Compound, Symmetry, Case, Functional, Remark, Surface formation energy [J/m²]
NiTiBaAs2(100) slab, "I-4m2, tetragonal", thickness t = 12.0 Å, r2SCAN, -, 1.14
Au4TiMg(010) slab, "Cmmm, orthorhombic", thickness t = 12.9 Å, r2SCAN, -, 1.62
K2AlF6, P-3m1, "(11-20) surface, 11.2 Å film", SG4, doubtful: it includes the strain energy of another functional's geometry, 0.28
ZnCu2Mg4(0001) slab, "R-3m, rhombohedral", thickness t = 7.0 Å, N12, -, 1.01